Computed values

With r2SCAN+rVV10, we obtain for a slab model of the orthorhombic Pca21 HfO2 (110) surface (free-standing, 7 cation layers) (polar c axis, bare surfaces) (remark: this method missed its lab check) a (d_1,2 − d_bulk)/d_bulk for cation planes numbered from the face with higher E_vac of -11.3 %, a (d_2,3 − d_bulk)/d_bulk for cation planes numbered from the face with higher E_vac of 6.0 %, a (d_3,4 − d_bulk)/d_bulk for cation planes numbered from the face with higher E_vac of -0.7 %, a (d_4,5 − d_bulk)/d_bulk for cation planes numbered from the face with higher E_vac of -2.8 %, a (d_5,6 − d_bulk)/d_bulk for cation planes numbered from the face with higher E_vac of 6.9 % and a (d_6,7 − d_bulk)/d_bulk for cation planes numbered from the face with higher E_vac of -16.8 %.